First-principles data

When *CH2CHCHCH + *O → *CH2CHCCH + *OH on Ru(10-15) is calculated with harmonic transition-state theory on RPBE//rev-vdW-DF2, the log10 of the forward reaction rate per site in s⁻¹ at unit coverages and 200 °C is -4.1, the log10 of the forward reaction rate per site in s⁻¹ at unit coverages and 300 °C is -1.1, the log10 of the forward reaction rate per site in s⁻¹ at unit coverages and 400 °C is 1.0 and the log10 of the reverse rate coefficient in s⁻¹ per surface site at 300 °C, for unit coverages of the reacting species is -2.1.
We ran harmonic transition-state theory on optB88-vdW//rev-vdW-DF2 on *Mo(CH2CHCH2)4 + *O → *Mo(CH2CHCH2)3 + *CH2CH(CH2)O on Mo(110) (remark: the same calculation in rev-vdW-DF2 missed its lab check on barriers; only an estimate, as no saddle converged) and found that its log10 of the forward reaction rate per site in s⁻¹ at unit coverages and 200 °C is -12.0, its log10 of the forward reaction rate per site in s⁻¹ at unit coverages and 300 °C is -7.9, its log10 of the forward reaction rate per site in s⁻¹ at unit coverages and 400 °C is -5.0 and its log10 of the reverse rate coefficient in s⁻¹ per surface site at 300 °C, for unit coverages of the reacting species is -26.8.
When the reaction Ir(MeCp)(chd)* + O* → Ir(MeCp)* + cyclo[CH(O)CHCH2CH2CHCH]* on Ir(111) precovered with 7.4 O per nm² (1.61 nm² cell, chd: 1,3-cyclohexadiene) is calculated with harmonic transition-state theory on optB88-vdW//rev-vdW-DF2 (remark: the same calculation in rev-vdW-DF2 missed its lab check on clean surfaces' barriers; an adsorbed state may be short-lived; the path may rise further; only an estimate, as no saddle converged; may be too fast, as any rise to the separated fragments isn't counted), the log10 of the forward reaction rate per site in s⁻¹ at unit coverages and 200 °C is -0.9, the log10 of the forward reaction rate per site in s⁻¹ at unit coverages and 300 °C is 1.5 and the log10 of the forward reaction rate per site in s⁻¹ at unit coverages and 400 °C is 3.2.
When the reaction CpH* → (Cp)* + H* on Rh(111) precovered with 7.9 CO per nm² (slab area 1.01 × 10⁻¹⁴ cm² per cell) is calculated with harmonic transition-state theory on r2SCAN+rVV10//rev-vdW-DF2 (remark: the same calculation in rev-vdW-DF2 missed its lab check on clean surfaces' barriers; the slab's lower magnetic state isn't used), the log10 of the forward rate coefficient in s⁻¹ at 200 °C is 11.9, the log10 of the forward rate coefficient in s⁻¹ at 300 °C is 12.1, the log10 of the forward rate coefficient in s⁻¹ at 400 °C is 12.3 and the log10 of the reverse rate coefficient in s⁻¹ per surface site at 300 °C, for unit coverages of the reacting species is 5.9.